Computed values

(311)-oriented ScW<sub>2</sub> surface (Fd-3m, no. 227) by DFT (r2SCAN) => surface energy 2.50 J/m2